DFT results

* ordered Ga$_{0.5}$Al$_{0.5}$ (space group Cm, monoclinic): PBEsol shortest Ga nearest-neighbor distance 2.833 Å
* Pt3Ni3GeSi5 (space group Pm), +1.2% shear strain between [010] and [001]: SevenNet-0 (machine-learned potential) strain energy -0.238 meV atom⁻¹, shear component of the stress tensor -0.381 GPa